First-principles data

r2SCAN run on Pd6In2Bi in P-62m finished: zz component of the In electric-field-gradient tensor in its principal axis system = 14.0 ×10²¹ V/m², EFG asymmetry (In) = 0.00, magnitude of the In quadrupole coupling constant = 261 MHz, position of the highest-frequency peak in the indium NQR spectrum = 43.5 MHz, zz component of the Bi electric-field-gradient tensor in its principal axis system = 27.3 ×10²¹ V/m², EFG asymmetry (Bi) = 0.00
r2SCAN run on Na4Pu3ZrS8 in R-3m, No. 166 finished: zz component of the Zr electric-field-gradient tensor in its principal axis system = -0.95 ×10²¹ V/m², EFG asymmetry (Zr) = 0.00, magnitude of the Zr quadrupole coupling constant = 4.03 MHz, position of the highest-frequency peak in the zirconium NQR spectrum = 1.21 MHz